First-principles data

[HSE06] CsPoF6 (R-3m, No. 166): computed minimum direct band gap = 1.62 eV, computed band gap with SOC = 1.61 eV